## K2TlCl3 (Immm), (001) surface, 13.3 Å film
rVV10+SOC results
EA: 1.8 eV

## rhombohedral Al9NiPt5 (R3)
HSE12 results
volume per atom: 15 Å^3/atom

## monoclinic Hf2IrPd (C2/m)
SevenNet-0 (machine-learned potential) results
remark: without LO-TO splitting
highest phonon wavenumber at q = 0 (without LO–TO splitting): 160 cm⁻¹

## Ba3Au (Cmcm), (110) surface, 8.4 Å film
r²SCAN results
⟨d_NN⟩: 3.252 Å
film thickness measured between the outermost atomic centers: 7.356 Å
minimum atomic pair distance r_min: 3.126 Å

## triclinic NbVO5 (P-1)
SevenNet-0+D3(BJ) (machine-learned potential) results
energy relative to the composition-weighted average of Nb2O5 and V2O5 in their C2/c forms: 10.40 meV/atom

## MgBi2Te4, sheet
r²SCAN results
a: 4.365 Å
z_max − z_min of the atomic positions: 10.90 Å

## hexagonal HfNb6AlC4 (P-6m2), neutral Nb vacancy (V_Nb) (site 3 of 3), 48-atom cell
GGA-PBEsol results
near-Fermi-level density of states (DOS, window half-width ≈ 0.4 eV): 0.497 states/eV per atom

## tetragonal Fe4CoPd2Ni (P4mm), (110)-oriented surface, 5.6 Å film
GGA-PBEsol results
⟨d_NN⟩: 2.448 Å
film thickness measured between the outermost atomic centers: 4.071 Å
minimum atomic pair distance r_min: 2.303 Å

## MoPt2Si2Ge, slab cut parallel to the (010) plane, about 9 Å thick (on the ordered crystal's own axes), with V for the outermost Si
HSE12s results
work function φ: 3.8 eV

## orthorhombic CsCuSe4 (P212121), neutral Se vacancy (V_Se) (next to 1 Cu and 1 Se), 48-atom cell
DD-r2SCANH results
theoretical largest energy gap near the Fermi level: 1.371 eV
theoretical E_gap (HOMO-LUMO): 1.371 eV

## orthorhombic Ba2Ag3In4Ga (C222), Pb-for-In substitution (Pb_In) (site 3 of 3), 1 in 12
GGA-PBEsol results
near-Fermi-level density of states (DOS, window half-width ≈ 0.4 eV): 0.537 states/eV per atom

## La3N2S (P-3m1), (11-20) surface, 7.6 Å film
optB88-vdW results
work function φ: 2.7 eV

## Ca2SrFeO6 (I4/m)
GGA-PBEsol results
remark: doubtful: the run may have ended in a false, metastable or unconverged electronic or spin state
total magnetic moment per atom: 0.3 Bohr magnetons per atom

## Ag7Al (P4/mmm), Ni substituting for Al, 1 in 4
r²SCAN results
remark: doubtful
substitution energy: 0.9 eV

## AgGa2Se4 (P-42m), Cu substituting for Ag, 1 in 4
r²SCAN results
near-Fermi-level density of states (DOS, window half-width ≈ 0.4 eV): 0.433 states/eV per atom

## triclinic Tl2Pb2Se3 (P-1), In-for-Pb substitution (In_Pb), 1 in 8
GGA-PBEsol results
remark: doubtful: the moment doesn't fit the electron count, so bands are partly filled on this k-mesh
total magnetic moment per cell: 0.776 μ_B
highest spin moment of any atom: 0.126 μ_B

## cubic CoGaSn (F-43m)
HSE results
near-Fermi-level density of states (DOS, window half-width ≈ 0.4 eV): 0.482 states/eV per atom

## hexagonal lanthanum sesquioxide, Si-for-O substitution (Si_O) (6-fold site), 5.56% Si
RS-DDH results
total magnetic moment per cell: 2 μ_B
highest spin moment of any atom: 0.494 μ_B

## Sr3Ti2SnO9 (P-3m1), neutral O vacancy (next to 2 Ti), 30-atom cell
revTPSS results
theoretical largest energy gap near the Fermi level: 2.363 eV
theoretical E_gap (HOMO-LUMO): 0.000 eV

## Al8P2As3Sb3 (Cm), Se substituting for Sb (site 1 of 3), 1 in 12
rev-vdW-DF2 results
remark: doubtful: it includes the strain energy of another functional's geometry
substitution energy: -0.5 eV

## hexagonal Co4Ni3 (P63/m)
HSEsol results
near-Fermi-level density of states (DOS, window half-width ≈ 0.4 eV): 0.270 states/eV per atom
spin polarization near E_F: -22.70 %
highest spin moment of any atom: 2.155 μ_B

## monoclinic Sr6SSe3Te2 (C2/m)
HSE results
mean Sr–neighbor distance (6 nearest neighbors): 3.192 Å

## rhombohedral BaAgF6 (R-3m), (11-20)-oriented surface, 7.5 Å film
r²SCAN results
⟨d_NN⟩: 2.078 Å
film thickness measured between the outermost atomic centers: 6.499 Å
minimum atomic pair distance r_min: 1.917 Å

## orthorhombic Ta5NbW6 (Immm), neutral Ta vacancy (V_Ta) (site 1 of 3), 24-atom cell
r2SCAN+SOC results
near-Fermi-level density of states (DOS, window half-width ≈ 0.4 eV): 0.820 states/eV per atom

## cubic Y2IrNi (Fm-3m), Zr-for-Y substitution (Zr_Y), 1 in 16
HSE results
near-Fermi-level density of states (DOS, window half-width ≈ 0.4 eV): 0.436 states/eV per atom

## cubic RhPd3 (Pm-3m), neutral interstitial C atom (C_i), 32-atom cell, Pd-rich
GGA-PBEsol results
remark: doubtful
defect formation energy: 0.5 eV

## hexagonal SrCaGe (P-62m), (10-10)-oriented surface, 13.9 Å film
GGA-PBEsol results
work function φ: 2.3 eV

## tetragonal molybdenum iron boride (P4/mbm), Ga-for-B substitution (Ga_B), 1 in 12
GGA-PBEsol results
near-Fermi-level density of states (DOS, window half-width ≈ 0.4 eV): 0.575 states/eV per atom
spin polarization near E_F: -22.36 %
total magnetic moment per cell: 10.77 μ_B
highest spin moment of any atom: 1.716 μ_B

## orthorhombic CaPd3Si2 (Imm2), Y-for-Ca substitution (Y_Ca) (site 2 of 2), 1 in 6
HSE results
substitution energy: -0.2 eV

## monoclinic Sb2STe2 (Pm)
HSE06+D3 results
mean spacing of neighbouring layers: 10.05 Å

## hexagonal Ta3S4 (P63/m), (0001)-oriented surface, 8.3 Å film
GGA-PBEsol results
work function φ: 4.2 eV

## orthorhombic Cu2HgSiSe2Te2 (Fmm2), (110)-oriented surface, 5.9 Å film
HISS results
theoretical minimum direct band gap: 1.042 eV